Compound  Space group  Case  Theory  Cd-Se bond length (most elongated bond of this type) under a shear strain of 0% [Å]  Cd-Se bond length (most elongated bond of this type) under a shear strain of 1.4% [Å]  Cd-Se bond length (most elongated bond of this type) under a shear strain of 3.5% [Å]  Cd-Se bond length (most elongated bond of this type) under a shear strain of 7% [Å]  Cd-Se bond length (most elongated bond of this type) under a shear strain of 10.5% [Å]  Cd-Se bond length (most elongated bond of this type) under a shear strain of 14% [Å]
hexagonal CdSe (cadmium selenide)  P63mc, hexagonal  wurtzite phase, under pure shear stress on the (10-10) plane in the [-12-10] direction  DFT (r2SCAN)  2.654  2.654  2.655  2.658  2.666  2.675